First-principles data

Task: estimate the scalar-relativistic PBE0 result for a homonuclear pair of neutral calcium atoms in isolation (most stable electronic state found, E = 0 for the dissociated atoms) (remark: not checked against measurements).
Answer: interatomic potential at 0.2 Å 7780.1 eV, interatomic potential at 0.25 Å 5000.3 eV, interatomic potential at 0.3 Å 3301.9 eV, interatomic potential at 0.35 Å 2264.9 eV, interatomic potential at 0.4 Å 1611.4 eV and interatomic potential at 0.45 Å 1177.3 eV

Q: What does scalar-relativistic PBE0 give for an isolated system of one neutral antimony atom and one neutral lanthanum atom (most stable electronic state found, E = 0 for the dissociated atoms) (remark: not checked against measurements)?
A: The interatomic potential at 2.4 Å is -1.988 eV and the interatomic potential at 2.6 Å is -2.843 eV.

Q: What does scalar-relativistic ωB97M-V give for an isolated pair of neutral Hf and Au atoms (lowest electronic state found, relative to the separate atoms) (remark: not checked against measurements; lacks spin-orbit coupling, which matters here)?
A: The interatomic potential at 1.8 Å is 5.932 eV, the interatomic potential at 2 Å is 0.635 eV and the interatomic potential at 2.2 Å is -1.604 eV.

Q: What does scalar-relativistic MP2 give for an isolated system of one neutral oxygen atom and one neutral tantalum atom (most stable electronic state found, E = 0 for the dissociated atoms) (remark: not checked against measurements; lacks spin-orbit coupling, which matters here)?
A: The interatomic potential at 0.8 Å is 140.9 eV, the interatomic potential at 0.9 Å is 77.82 eV, the interatomic potential at 1 Å is 42.10 eV, the interatomic potential at 1.1 Å is 20.99 eV, the interatomic potential at 1.2 Å is 7.781 eV and the interatomic potential at 1.3 Å is -0.272 eV.

Task: estimate the scalar-relativistic r2SCAN result for an isolated system of one neutral phosphorus atom and one neutral hafnium atom (most stable electronic state found, E = 0 for the dissociated atoms) (remark: not checked against measurements; lacks spin-orbit coupling, which matters here).
Answer: interatomic potential at 1.5 Å 11.29 eV, interatomic potential at 1.6 Å 5.764 eV, interatomic potential at 1.8 Å -0.829 eV and interatomic potential at 2 Å -3.432 eV

Task: estimate the scalar-relativistic Hartree-Fock result for an isolated system of one neutral magnesium atom and one neutral calcium atom (most stable electronic state found, E = 0 for the dissociated atoms) (remark: not checked against measurements).
Answer: interatomic potential at 2.6 Å 1.538 eV, interatomic potential at 2.8 Å 1.090 eV, interatomic potential at 3 Å 0.646 eV, interatomic potential at 3.25 Å 0.331 eV and interatomic potential at 3.5 Å 0.175 eV

Q: What does scalar-relativistic MP2 give for an isolated system of one neutral fluorine atom and one neutral zirconium atom (most stable electronic state found, E = 0 for the dissociated atoms) (remark: not checked against measurements)?
A: The interatomic potential at 0.3 Å is 2853.6 eV, the interatomic potential at 0.35 Å is 1939.6 eV, the interatomic potential at 0.4 Å is 1368.0 eV, the interatomic potential at 0.45 Å is 997.1 eV, the interatomic potential at 0.5 Å is 744.6 eV and the interatomic potential at 0.6 Å is 424.2 eV.

Task: estimate the scalar-relativistic ωB97M-V result for an isolated system of one neutral tin atom and one neutral barium atom (most stable electronic state found, E = 0 for the dissociated atoms) (remark: not checked against measurements).
Answer: interatomic potential at 1.4 Å 68.62 eV, interatomic potential at 1.5 Å 48.13 eV, interatomic potential at 1.6 Å 33.63 eV, interatomic potential at 1.8 Å 16.03 eV, interatomic potential at 2 Å 7.237 eV and interatomic potential at 2.2 Å 2.921 eV